Q: What does PBEsol give for a single W adatom on the Cu_0.75Ru_0.25 top layer of Cu(111) (remark: the same calculation in r2SCAN+rVV10 missed its lab check on metal adatoms; the added element's arrangement is assumed; one such structure, met by chance)?
A: The adsorption energy from the free atom, once it has entered or rearranged the surface is -6.696 eV.